{"formula": "rhombohedral Sc2H3Br3", "sg": "R32, No. 155", "xc": "SevenNet-0+D3(BJ) (machine-learned potential)", "frequency of the lowest Γ-point optical mode (negative values denote imaginary frequencies) [1/cm]": 86.87}